r2SCAN run on kagome SnFe finished: Fermi-level DOS including spin-orbit effects = 0.46 per eV per atom